Calculated properties

formula, theory, remark, result
"GaSb grown in a hydrogen ambient (10^−0.5 bar, 700 °C, anion share 0.9) with Be at a doping level of 10^19.75 cm⁻³ and given a post-growth anneal at 550 °C", VASP (PBEsol with hybrid band edges), -, log10 of the holes per cm³ 19.75; log10 of the compensating charge per cm³ 16.89; log10 of the solubility per cm³ 20.09; supersaturation -0.170 eV
"SnS with 10^19 thallium dopant atoms per cubic centimetre, synthesized at 500 °C with the anion share set to 1", our DFT code (r2SCAN), -, log10 of the holes per cm³ 20.05; acceptor level 0.00336 eV; log10 of the compensating charge per cm³ 14.06; log10 of the solubility per cm³ 20.36; supersaturation -0.296 eV
"4H-SiC crystal grown in hydrogen (10^−4 bar, 2200 °C, anion share 1) with Al incorporated at 10^20.7 cm⁻³ and then heat-treated at 1250 °C", VASP (PBEsol with hybrid band edges), "hydrogen from H2 or its compound with the anion, whichever gives it the lower chemical potential", log10 of the holes per cm³ 18.47; acceptor level 0.354 eV; log10 of the solubility per cm³ 20.36; supersaturation 0.278 eV
"InSe with 10^17.45 cadmium dopant atoms per cubic centimetre, synthesized at 650 °C with the anion share set to 0.77", VASP (PBEsol with hybrid band edges), -, log10 of the holes per cm³ 0.9330; log10 of the compensating charge per cm³ 17.87; log10 of the solubility per cm³ 18.45; supersaturation -0.288 eV
"GaSb grown in a hydrogen ambient (10^−1 bar, 425 °C, anion share 0.5) with Zn at a doping level of 10^19.35 cm⁻³ and given a post-growth anneal at 425 °C", VASP (PBEsol with hybrid band edges), -, log10 of the holes per cm³ 19.35; acceptor level 0.0107 eV; log10 of the compensating charge per cm³ 14.2; supersaturation -0.237 eV
"Si with 30% Ge, doped with 10^19.8 cm⁻³ B, grown at 650 °C with 10^−2 bar of hydrogen, annealed at 375 °C", VASP (PBEsol with hybrid band edges), -, log10 of the holes per cm³ 19.80; acceptor level 0.0213 eV; supersaturation 0.456 eV
"GaAs with 10^19.35 zinc dopant atoms per cubic centimetre, synthesized at 800 °C with the anion share set to 0.55", VASP (PBEsol with hybrid band edges), -, log10 of the holes per cm³ 19.35; log10 of the compensating charge per cm³ 16.2; supersaturation -0.272 eV
"AlAs, doped with 10^19 cm⁻³ Cd, grown at 900 °C with anion share 0.85", VASP (PBEsol with hybrid band edges), -, log10 of the holes per cm³ 18.08; log10 of the solubility per cm³ 18.79; supersaturation 0.0785 eV